First-principles data

LuMnCo4 [Cmmm], transition: Curie by PBE linear response, Monte Carlo → linear-response Curie temperature TC 895 K
ThCo5 [P6/mmm], transition: Curie by PBE linear response, Monte Carlo → linear-response Curie temperature TC 898 K [expt.: Curie temperature 420 K]
LiMn3Fe2S6 [C2], transition: Curie by r2SCAN linear response, Monte Carlo → linear-response Curie temperature TC 451 K
MnNi4Al [Cmcm], transition: Curie by PBE linear response, Monte Carlo → linear-response Curie temperature TC 565 K
D019 Co3Pt, transition: Curie by PBE linear response, Monte Carlo → linear-response Curie temperature TC 1355 K [expt.: Curie temperature 727 °C (hexagonal)]
MnCoSi [P-62m], transition: Curie by r2SCAN linear response, Monte Carlo → linear-response Curie temperature TC 1131 K
FeV2Se4 [I41md], transition: Curie by r2SCAN linear response, Monte Carlo → linear-response Curie temperature TC 292 K
Ca3Co3Fe2O12 [Ia-3d], transition: Curie by r2SCAN+U linear response, Monte Carlo → linear-response Curie temperature TC 770 K
YFe2Co3 [P6/mmm], transition: Curie by PBE linear response, Monte Carlo → linear-response Curie temperature TC 1377 K
Fe3Ni [R-3m], transition: Curie by PBE linear response, Monte Carlo → linear-response Curie temperature TC 1012 K
Sr2FeO4 [I4/mmm], transition: Curie by PBE linear response, Monte Carlo → linear-response Curie temperature TC 527 K
CuRhF6 [R-3], transition: Curie by PBE linear response, Monte Carlo → linear-response Curie temperature TC 276 K
Sr2CrRuO6 [R-3], transition: Curie by PBE+U linear response, Monte Carlo → linear-response Curie temperature TC 484 K
NbFe4Al8 [I4/mmm], transition: Curie by PBE linear response, Monte Carlo → linear-response Curie temperature TC 161 K
KFePdF6 [F-43m], transition: Curie by r2SCAN+U linear response, Monte Carlo → linear-response Curie temperature TC 520 K
Li2Mn3NbO8 [C2/m] by r2SCAN linear response, Monte Carlo → linear-response Curie temperature TC 196 K
half-Heusler MnNiSb, transition: Curie by PBE linear response, Monte Carlo → linear-response Curie temperature TC 1020 K [expt.: Curie temperature 728 K (half-Heusler)]
α′-FeCo, transition: Curie by r2SCAN linear response, Monte Carlo → linear-response Curie temperature TC 2348 K [expt.: Curie temperature 986 °C (wairauite)]
Fe3Si [Pm-3m], transition: Curie by PBE linear response, Monte Carlo → linear-response Curie temperature TC 779 K [expt.: Fe3Si (D0_3, Fm-3m): Curie temperature 850 K]
MnCoIrGe [F-43m], transition: Curie by PBE linear response, Monte Carlo → linear-response Curie temperature TC 943 K
α-manganese arsenide [P6_3/mmc], transition: Curie by PBE linear response, Monte Carlo → linear-response Curie temperature TC 576 K [expt.: Curie temperature 313 K (NiAs type)]
Fe4BeB [P4/nbm], transition: Curie by PBE linear response, Monte Carlo → linear-response Curie temperature TC 862 K
Cs3CoFeO5 [Pm], transition: Curie by r2SCAN linear response, Monte Carlo → linear-response Curie temperature TC 541 K
Ag3Cr2F12 [P-3], transition: Curie by PBE+U linear response, Monte Carlo → linear-response Curie temperature TC 224 K